## PdSn, (010) film, about 8 Å thick, with Pt for the outermost Pd
DFT (PBE) results
density of states within about 0.2 eV of the Fermi level: 0.506 states/eV per atom

## (10-10) Ti3CN2 surface (P-3m1), 10.5 Å film
DFT (PBE) results
density of states within about 0.2 eV of the Fermi level: 0.404 states/eV per atom

## (110) AuAlGa surface (F-43m), 6.4 Å film
DFT (PBEsol) results
density of states within about 0.2 eV of the Fermi level: 0.382 states/eV per atom

## ZnSiSb2 (R3m), (11-20) surface, 10.7 Å film
DFT (PBE) results
remark: doubtful
density of states within about 0.2 eV of the Fermi level: 0.240 states/eV per atom